First-principles data

| Formula | Symmetry | experiment | Method | K0 [GPa] |
|---|---|---|---|---|
| InSi2TaO8 | I-4m2 | - | SevenNet-0 (machine-learned potential) | 215 |
| Mo₂WZrN₄ | No. 10 | - | PET-MAD-S 1.6 (machine-learned potential) | 289 |
| Ni₄PdCoFe₂ | No. 47 | - | EAM (force field) | 151 |
| HfSnSi2O8 | I-4m2 | - | MACE-MPA-0 (machine-learned potential) | 205 |
| Ba2NiB6O12 | R-3 | - | PET-OMat-S (machine-learned potential) | 62 |
| PtMg2 | Fm-3m | - | PET-OMat-S (machine-learned potential) | 74 |
| Co₉MoTa₂ | No. 160 | - | MACE-MPA-0 (machine-learned potential) | 232 |
| NbVCP | No. 160 | - | PET-OMAD-S (machine-learned potential) | 212 |
| CaF2-type Ga₂Pt | - | - | DFT (PBE) | 110 |
| InSc₂YN₄ | No. 160 | - | MACE-MPA-0+D3(BJ) (machine-learned potential) | 184 |
| skutterudite IrAs₃ | - | bulk modulus 150 GPa (skutterudite) | PET-OMat-S (machine-learned potential) | 117 |
| fcc Al | - | bulk modulus 75.2 GPa | DFT (PBE) | 78 |
| Cu₃IrNb₄ | No. 123 | - | MACE-MPA-0 (machine-learned potential) | 190 |
| PbZrBa₂O₆ | No. 123 | - | DFT (PBE) | 124 |
| o-HfO₂ | No. 29 | HfO2 (PbCl2 type, Pnma): bulk modulus 340 GPa | DFT (PBEsol) | 231 |
| CsLi6BiO6 | R-3m | - | DFT (PBE) | 78 |